{"formula": "layer of atomic F on the Si-terminated hexagonal MoSi2(10-11) surface", "case": "5.6 F atoms/nm²", "xc": "rev-vdW-DF2", "remark": "this method missed its lab check on pure metals", "reaction energy per F atom for HF(g) → F* + ½ H2(g), negative if exothermic [eV]": -1.26}
{"formula": "a layer of atomic F on the Al/Ni-terminated NiAl(110) surface", "case": "5.7 F atoms/nm²", "xc": "BEEF-vdW on rescaled rev-vdW-DF2 geometries", "remark": "the same calculation in rev-vdW-DF2 missed its lab check on pure metals", "reaction energy per F atom for HF(g) → F* + ½ H2(g), negative if exothermic [eV]": -1.10}